Computed values

gaseous Ru(C6H6)2⁺, cation of: bis(benzene)ruthenium by ωB97M-V//ωB97X-D3(BJ) => ground-state spin multiplicity 2
α-cristobalite SiO2(101) with 4.9 single silanols per nm², band of the O-H stretch of weakly hydrogen-bonded OH bonded to Hf and Si (one mode per cell) at the reacting site after the step Hf-O-H* + HfCl4 → Hf-O-HfCl3* + HCl (earlier: HfCl4 binds at O-H and loses Cl as HCl, then H2O replaces the grafted group's Cl with OH, releasing HCl (three times)), 1.6 nm² cell by rev-vdW-DF2 (remark: such values missed their lab check in r2SCAN+rVV10; the product may have lower forms) => harmonic wavenumber 3408 cm-1
H-elimination step cyclo[CCHCHCHCHCH]* → cyclo[CCCHCHCHCH]* + H* on an Ru(0001) slab by harmonic transition-state theory on rev-vdW-DF2 (remark: this method missed its lab check on barriers) => log10 of the forward rate constant in s⁻¹ (200 °C) 3.1, log10 of the forward rate constant in s⁻¹ (300 °C) 5.0, log10 of the forward rate constant in s⁻¹ (400 °C) 6.4, log10 of the backward rate constant in s⁻¹ (300 °C, per site at unit coverages) 7.2
pseudomorphic Rh on bare cubic TaN(100), 1 monolayer by r²SCAN+rVV10 (remark: depends on the slab's thickness, as the crystal is unstable; includes a change of the substrate itself; a soft, vacancy-free slab, unlike the real crystal; the slab's layers can slide, which moves energies by 0.2 eV) => work function 4.42 eV, shortest distance from the first layer to substrate N 2.08 Å, Bader charge per atom of the first layer -0.38 e, magnitude of the top layer's Hirshfeld spin moment per atom 0.55 μB, top layer's d-band centre relative to the Fermi level -1.88 eV
monoclinic zirconia (P2$_1$/c, No. 14), C$_\text{i}$ defect, charge -1, spin 1/2, about C1 symmetry, nucleus: O with 4 Zr at 2.13 to 2.34 Å, 2.62 Å from the atom with the most spin by r²SCAN on HSE06 geometries (remark: this charge is never the stable one) => quadrupole coupling eQVzz/h of ¹⁷O -0.65 MHz, net spin on the atom (in its Voronoi cell) 0.021 electrons
bare W(110) slab, reaction [C8H20NSi]* + Hf(NMe2)4 → NMe2* + [C8H20NSi]Hf(NMe2)3* (Hf(NMe2)4 = tetrakis(dimethylamido)hafnium) at a full inhibitor layer of butyl(dimethylamino)dimethylsilane (bound by SiMe2(nBu)(NMe2) → SiC8H20N* + ½ H2; 2.0 per nm²), 1.48 nm² cell by r²SCAN+rVV10 (remark: not checked against measurements; from a constrained structure, not a true saddle) => transition-state energy (relative to the separated reactants) 1.97 eV, activation barrier (from the adsorbed state) 2.89 eV
Σ57 (445)[1-10] symmetric tilt grain boundary in bcc Mo by r²SCAN + Landauer transport (remark: this method missed its lab check; may not be converged) => specific resistance 0.732 fΩ m², mean electron reflection probability 47.0 %, Landauer conductance per area 0.6413 ×10¹⁵ S/m²
surface reaction SiF$_2$I(ads) → SiFI(ads) + F(ads) on C49-TiSi$_2$(021) with Si termination (lattice parameters a < c < b) by r²SCAN+rVV10//rev-vdW-DF2 (remark: the same calculation in rev-vdW-DF2 missed its lab check; a pose with a barely broken bond is lower) => activation barrier from the adsorbed reactant 0.82 eV
amorphous InGaZnO4 (cooled at 270 K/ps), Zn atom (bonded to 4 O at 1.91 to 2.08 Å), defect-free, quenched sample 6 by r²SCAN with semicore states (remark: such values missed their lab check; a learned potential made the glass; the sign means little, as η is near 1) => quadrupole coupling C_Q of ⁶⁷Zn 19.2 MHz
SiFN(CH$_3$)$_2$* → N(CH$_3$)$_2$* + SiF* on Ni-terminated δ-Ni$_2$Si(100) (lattice parameters b < a < c) by r²SCAN+rVV10//rev-vdW-DF2 (remark: the same calculation in rev-vdW-DF2 missed its lab check) => activation barrier from the adsorbed reactant 1.25 eV
amorphous ternary oxide containing gallium and zinc in a mole ratio of 2 to 1, Zn atom (neighbours O at 1.93, 1.96, 1.96 and 2.00 Å; H at 1.71 Å; nearest metal Ga at 2.88 Å; 1.71 Å from the defect) at interstitial H (charge 0; as H on metal; nearest metals Zn at 1.7 Å, Ga at 1.9 Å, Ga at 2.6 Å, Zn at 2.8 Å and Ga at 3.4 Å) by r2SCAN meta-GGA (remark: a learned potential made the glass; the structure isn't a minimum in HSE06; this form is never the stable one in HSE06) => net s spin on the atom (in its PAW sphere) -0.009 electrons, net p spin on the atom (in its PAW sphere) 0.000 electrons, net d spin on the atom (in its PAW sphere) 0.092 electrons
amorphous phase of In-Ga-Zn-O with 2:1:1 cation stoichiometry, In atom (bonded to 4 O; to 6 O without the defect; 2.68 Å from the defect) at an O vacancy (charge +2; the missing O was bonded to 2 In and 1 Ga; nearest metals In at 2.2 Å, Ga at 2.7 Å, Zn at 2.7 Å, In at 2.7 Å and Zn at 3.0 Å) by LAK on r²SCAN geometries (remark: such values missed their lab check, which had only other elements; a learned potential made the glass) => quadrupole coupling C_Q of ¹¹⁵In 261 MHz
a Si vacancy near the interface of SiO2 on Si0.75Ge0.25(001) strained to Si, 8.9 Å into the Si0.75Ge0.25 from interface 2, at a site bonded to 1 Ge + 3 Si by r2SCAN meta-GGA (remark: one site in one model; a nearby site is lower; a lower state of another sort isn't counted; not converged with the cell's size; the same calculation in HSE06 missed its lab check) => effective correlation energy U (charge 0) 0.34 eV, effective correlation energy U (charge -1) 0.17 eV, effective correlation energy U (charge -2) 0.78 eV
t-phase ZrO$_2$ (P42/nmc) doped with 3.12% La (cation-site basis) and 1.56% Cl (anion-site basis), stress-free, one quasi-random Zr31LaO63Cl cell by r²SCAN+rVV10 (remark: the tetragonal cell is distorted, and is tetragonal only on average) => volume per cation site 34.67 Å³
HCOO adsorbed on Cu(111), 0.9 nm² cell by optB88-vdW//rev-vdW-DF2 => mean formation energy per adsorbate (1.1 per nm², against H2O(g), CH4(g) and H2(g)) 1.22 eV, mean formation energy per adsorbate (2.2 per nm², against H2O(g), CH4(g) and H2(g)) 1.19 eV, mean formation energy per adsorbate (3.3 per nm², against H2O(g), CH4(g) and H2(g)) 1.18 eV, mean formation energy per adsorbate (4.4 per nm², against H2O(g), CH4(g) and H2(g)) 1.18 eV, mean formation energy per adsorbate (5.5 per nm², against H2O(g), CH4(g) and H2(g)) 1.20 eV, mean formation energy per adsorbate (6.7 per nm², against H2O(g), CH4(g) and H2(g)) 1.22 eV
V_O defect in amorphous In-Zn oxide, In/Zn = 5/1, 174-atom sample no. 3 by HSE06 (relaxed in HSE06) (remark: a learned potential made the glass; not checked against measurements; corrected for the glass's own relaxation) => long-range migration barrier from the deepest site (charge +2) 1.42 eV
beta-gallium oxide (C2/m, No. 12), Hf$_\text{Ga}$ defect, on the 4i site with 6 O neighbours at a mean 2.00 Å by DD-RSH-CAM + a hydrogenic model with r²SCAN's band mass (remark: spin-orbit coupling matters here, and is left out; less sure for a partly filled d or f shell; the host's gap may be too wide; this method missed its lab check) => transition level above valence band (+1/0) 5.71 eV, transition level below conduction band (+1/0) 0.03 eV
gas-phase reaction CFCl$_2$Br⁻ → CCl$_2$Br⁻ + F by ωB97M-V//ωB97X-D3(BJ) (remark: not checked against measurements) => dissociation energy at 0 K 3.63 eV
α-alumina (R$\bar{3}$c, No. 167), Mo$_\text{Al}$ defect, neutral, 3 unpaired electrons, 1e20 defects/cm³, 300 K, relaxation-time approximation by r²SCAN + T-matrix and Boltzmann transport (remark: this method missed its lab check; leaves out scattering by the defect's spin or reorientation) => phonon frequency (below which 50% of the heat is carried) 4.1 THz, phonon mean free path (below which 50% of the heat is carried) 47 nm
gaseous SiCl4(PMe3), name: tetrachloro(trimethylphosphine)silicon by r²SCAN-D4//ωB97X-D3(BJ) (remark: not checked against measurements) => vertical ionization energy 9.03 eV, adiabatic ionization energy (the cation is in loosely held pieces) 7.43 eV, adiabatic electron affinity 0.84 eV, anion vertical detachment energy 1.98 eV
180° domain wall on (100) in tetragonal BaTiO$_3$ containing a Ba vacancy, with a and b clamped to SrTiO3, charge -2, defect at (0, 0, 0) of the non-polar parent's cell, one defect per 65 Å² of wall by HSE06 on r²SCAN+rVV10 geometries (remark: not checked against measurements; uncorrected for its images' field, which can attract the wall) => binding energy to the wall (positive if they attract) 0.014 eV, size of its energy difference between the two domains 0.001 eV
amorphous In-Zn oxide (In:Zn = 1:3), Zn atom (bonded to 4 O; 2.69 Å from the defect) at an O vacancy holding two H (charge 0; as two H on metals; the missing O was bonded to 1 In and 3 Zn; nearest metals Zn at 1.9 Å, Zn at 2.1 Å, Zn at 2.2 Å, In at 2.3 Å and Zn at 3.0 Å) by r2SCAN meta-GGA (remark: not checked against measurements; a learned potential made the glass; with the core hole its sign may differ) => initial-state Zn 1s binding-energy shift (relative to its element's mean in the defect-free film) -0.23 eV, initial-state Zn 1s binding-energy shift (relative to the same atom without the defect) -0.01 eV
sulfur substituting for germanium in a free-standing black-phosphorus-like puckered GeS monolayer by r²SCAN+rVV10 => most stable charge with Fermi level in mid gap 0.00 e
trimethyl(pyrrolidino)silane adsorbed on 4H-SiC(0001), with one OH on each top Si atom, coverage 1.02 per nm², intact by r²SCAN+rVV10 (remark: an idealized termination) => net Bader charge on the adsorbate 0.05 e, vacuum level shift on adsorption -0.42 eV